reaction Ru(C6H6)(chd)* + O* → Ru(cyclo[CCHCHCHCHCH])(chd)* + OH* on Ru(0001) precovered with 5.0 O per nm², 1.59 nm² cell, chd: 1,3-cyclohexadiene by RPBE//rev-vdW-DF2 (remark: the barrier may be too high, as the path starts above the reactants' lowest state; a lower path, on which other bonds change too, may exist) -> reaction barrier referenced to the separately adsorbed reactants 1.42 eV